## HfF4(100) slab, reaction Hf* + 4 F* + 4 Zn(C2H5)2(g) → Hf vacancy + Hf(C2H5)4(g) + 4 ZnF(C2H5)(g) at a top Hf atom (originally bonded to 6 F), 1.52 nm² cell
rev-vdW-DF2//r2SCAN+rVV10 results
remark: r2SCAN+rVV10 missed its lab check on which materials etch
overall reaction energy per removed atom: 7.52 eV